DFT results

LAK ΔSCF on r2SCAN geometries predicts that a W atom (bonded to 12 W at 2.61 to 3.30 Å; 3.4 Å from the defect's centre; 1.5 Å into the electrode from the electrode's outer plane that the polarization points towards) at Al on W's site (0.6 Å outside the electrode's outer plane that the polarization points towards) in a stack of orthorhombic Hf0.5Zr0.5O2 between W(001) electrodes with 6.0 more O per nm² (remark: atoms' shifts narrowly missed their lab check; one small model of the interface; the stack has a lower, rebuilt form) has a change in the same atom's W 4f binding energy on introducing the defect of 0.09 eV.

r2SCAN ΔSCF gives a W atom (bonded to 1 O at 2.04 Å and 10 W at 2.71 to 3.18 Å; bonded to the added O; 4.4 Å into the electrode from the electrode's other outer plane) at interstitial O (3.5 Å into the electrode from the electrode's outer plane) in a stack of monoclinic-phase HfO<sub>2</sub>(010) capacitor with W(110) electrodes and 5.6 excess O atoms per nm² (remark: atoms' shifts narrowly missed their lab check; one small model of the interface) a change in the same atom's W 4f binding energy on introducing the defect of 0.19 eV.